Simulation summary

Formula & Case & Method & Remark & Quadrupole coupling C_Q of ¹¹⁵In [MHz] \\
\hline
amorphous InGaZnO4 of low density (4.75 g/cm³) & In atom (bonded to 6 O; to 5 O without the defect; 2.85 Å from the defect) at interstitial H (charge +1; as a hydroxyl; nearest metals In at 2.8 Å, In at 2.8 Å, Ga at 2.8 Å, In at 2.9 Å and Ga at 2.9 Å) & LAK on r²SCAN geometries & such values missed their lab check, which had only other elements; a learned potential made the glass & 257 \\